Calculated properties

tetragonal rutile tin dioxide by r2SCAN -> energy of formation -1.87 eV per atom [measured: formation enthalpy = -577.6 kJ/mol, or -1.995 eV/atom (tetragonal, 298.15 K)]
hexagonal MoS$_2$(0001) on a rhombohedral Ca$_2$AsI(0001) substrate by r²SCAN+rVV10 with HSE06 band edges -> valence offset (film less substrate) -0.549 eV, conduction offset (film less substrate) -1.21 eV
cubic PbS(100) on a cubic CsF(100) substrate, fit 2 by r²SCAN+rVV10 -> work of separation 0.295 J/m², shortest distance across 2.37 Å, interface dipole 1.06 eV
orthorhombic ZrSi$_2$(010) on a hexagonal GaN(10$\bar{1}$0) substrate by r²SCAN+rVV10 (remark: this method failed a lab check: work of separation) -> work of separation 2.64 J/m²
hexagonal BeO(11$\bar{2}$0) on a cubic CdTe(110) substrate by r²SCAN+rVV10 -> work of separation 0.228 J/m², shortest distance across 3.25 Å, interface dipole -0.128 eV
Fm-3m BaF2(111) on Pnma GeSe(001) by r²SCAN+rVV10 with HSE06 band edges -> valence offset (film less substrate) -4.24 eV, conduction offset (film less substrate) 3.27 eV
cubic LiBr(100) on a trigonal Ho$_2$O$_2$Se(01$\bar{1}$1) substrate by r²SCAN+rVV10 -> work of separation 0.764 J/m², shortest distance across 1.89 Å, interface dipole 0.0553 eV
orthorhombic InI(111) on a hexagonal SrCuAs(10$\bar{1}$2) substrate by r²SCAN+rVV10 -> work of separation 0.920 J/m², shortest distance across 2.73 Å, interface dipole 0.717 eV